GGA-PBEsol run on α-cristobalite SiO2(101) with 4.9 single silanols per nm², band of the Si-O stretch of OH bonded to Hf and Si (one mode per cell) at the reacting site after the step O-HfCl3* + HCOOH → O-HfCl2(O2CH)* + HCl (earlier: HfCl4 binds at O-H and loses Cl as HCl), 1.6 nm² cell (remark: such values missed their lab check in r2SCAN+rVV10; another conformer than in r2SCAN+rVV10; the product may have lower forms) finished: harm. freq. = 800 cm⁻¹
GGA-PBEsol run on hydroxylated m-HfO2(-111) surface (OH coverage: 2.3 nm⁻² terminal, 2.3 nm⁻² bridging), band of the Hf-O stretch of O bonded to Hf and Mo (mixed with the antisymmetric Hf-O stretch of O bonded to three Hf and Mo; Mo-O stretch of O bonded to three Hf and Mo; one mode per cell) at the reacting site before the step O-MoO2Cl* + H2O → O-MoO2(OH)* + HCl (earlier: MoO2Cl2 binds at O-H and loses Cl as HCl), 1.3 nm² cell (remark: such values missed their lab check in r2SCAN+rVV10; less sure, as it couples to atoms that were held) finished: harm. freq. = 495 cm⁻¹
GGA-PBEsol run on amorphous InGaZnO4 with 6.9 OH/nm², band of the antisymmetric C-H stretch of CH3 bonded to Al (2 modes per cell) at the reacting site before the step O-AlMe(OiPr)* + H2O → O-Al(OH)(OiPr)* + CH4 (earlier: AlMe2(OiPr) monomer binds at O-H and loses Me as CH4), 1.2 nm² cell (remark: such values missed their lab check in r2SCAN+rVV10; one small patch, and a learned potential made the glass) finished: intensity-weighted average harmonic wavenumber = 3032 cm⁻¹
r2SCAN+rVV10 run on NH2/NH-terminated β-Si3N4(0001) (6.0 NH2 nm⁻², 6.0 NH nm⁻²), band of the Hf-N stretch of NH2 bonded to Hf (mixed with the motion of the slab's own bonds; one mode per cell) at the reacting site after the step N-H* + N-Hf(NH2)3* → (N)2Hf(NH2)2* + NH3 (earlier: HfCl4 binds at N-H and loses Cl as HCl, then NH3 replaces the grafted group's Cl with NH2, releasing HCl (three times)), 1.5 nm² cell (remark: such values missed their lab check in r2SCAN+rVV10; the product may have lower forms; less sure, as it couples to atoms that were held) finished: harm. freq. = 578 cm⁻¹
rev-vdW-DF2 run on Si(001)-(2×1) surface terminated with hydrogen except at the reaction site, band of the Si-Cl stretch of Cl bonded to Si (2 modes per cell) at the reacting site after the step SiH2Cl2(g) → SiH2Cl* + Cl* (at the two atoms of one dimer (bare Si and bare Si)), 2.4 nm² cell (remark: the product may have lower forms) finished: intensity-weighted average harmonic wavenumber = 515 cm⁻¹